Calculated properties

* melt-quenched amorphous InGaZnO4 (quench rate 270 K/ps), Zn atom (neighbours O at 1.87, 1.90 and 1.93 Å; nearest metal In at 2.99 Å; 1.94 Å from the defect) at an O vacancy (charge +2; the missing O was bonded to 1 In and 3 Zn; nearest metals Zn at 1.9 Å, Zn at 2.1 Å, In at 2.6 Å, Zn at 2.9 Å and Ga at 3.3 Å): HSE06 on r2SCAN geometries (remark: such values missed their lab check; a learned potential made the glass; includes a lasting rearrangement of the glass) C_Q (e²qQ/h) of ⁶⁷Zn 50.0 MHz, η (EFG) 0.28